Ra3SrTe4 (space group Cmmm, no. 65) by mBJ (remark: doubtful) -> conduction-band effective mass 0.45 m_e
MgAlInS4 (space group P222) by DFT-LDA -> conduction-band effective mass 0.23 m_e
CsRb4I5 (space group Immm) by HSE12s -> conduction-band effective mass 0.35 m_e
ordered ScIn0.75Ga0.25O3 (space group P-1, no. 2) by GGA-PBEsol -> conduction-band effective mass 0.44 m_e
YSc2Al3N6 (space group P3m1, no. 156) by r2SCAN meta-GGA -> conduction-band effective mass 0.37 m_e
SrCF (space group C2/m) by SOGGA11 -> conduction-band effective mass 1.29 m_e
BaSiCl5F (space group I4mm, no. 107) by GGA-PBEsol (remark: doubtful) -> conduction-band effective mass 0.81 m_e
ZrTi2Pd3Si3 (space group P3m1, no. 156) by SCAN+rVV10 -> conduction-band effective mass 1.02 m_e
ordered CsSr0.5Ca0.5H3 (space group Fm-3m, no. 225) by GGA-PBEsol -> conduction-band effective mass 0.43 m_e
GaAl2P2N (space group Imm2, no. 44) by MVS -> conduction-band effective mass 0.32 m_e
ordered Cs0.5Rb0.5MgAs (space group P4mm, no. 99) by r2SCAN meta-GGA -> conduction-band effective mass 0.17 m_e
Ca3Tl3SeS2Cl3 (space group Cm) by r2SCAN+rVV10 (remark: doubtful) -> conduction-band effective mass 1.14 m_e